First-principles data

| Formula | System | Theory | Remark | Activation energy (Ea) relative to the adsorbed reactant state [eV] |
|---|---|---|---|---|
| reaction Ru(tmm)(CO)3* → Ru(CH2C(CH)CH2)(CO)3* + H* on Al-terminated RuAl(100) precovered with 14.9 Al per nm² | 1.61 nm² cell, tmm: trimethylenemethane | optB88-vdW//rev-vdW-DF2 | the same calculation in rev-vdW-DF2 missed its lab check on clean surfaces' barriers; the surface itself rearranges; an adsorbed state may be short-lived; the layer is metastable; a lower path, on which other bonds change too, may exist | 2.24 |